DFT results

ωB97X-D3(BJ) predicts that the gas-phase proton-transfer reaction MoF₆ + CH₃CH₂OH → Mo(CH₃CH₂O)F₅ + HF has an activation entropy at 298 K and 1 bar (from separated reactants, singlet path) of -171.1 J/(mol K) and a zero-point contribution to the activation enthalpy (from separated reactants, singlet path) of -0.2 kJ/mol.

PBE0-D3(BJ) predicts that the gas-phase reaction Lu(OMe)3 → LuH(OMe)2 + HCHO (remark: not checked against measurements; the saddle lies below the separated products) has an activation entropy at 298 K and 1 bar (one step) of 1 J/(mol K).

ωB97X-D3(BJ) gives the gas-phase silylation Ti(CH3)2Cp2 + SiH4 → Ti(SiH3)(CH3)2Cp + CpH an activation entropy at 298 K and 1 bar (from separated reactants, singlet path) of -179.4 J/(mol K) and a zero-point contribution to the activation enthalpy (from separated reactants, singlet path) of 18.2 kJ/mol.

ωB97X-D3(BJ) gives the gas-phase proton-transfer reaction Al(CH₃O)(CH₃)₂ + CH₃OH → Al(CH₃O)₂(CH₃) + CH₄ an activation entropy at 298 K and 1 bar (from separated reactants, singlet path) of -164.8 J/(mol K) and a zero-point contribution to the activation enthalpy (from separated reactants, singlet path) of -4.1 kJ/mol.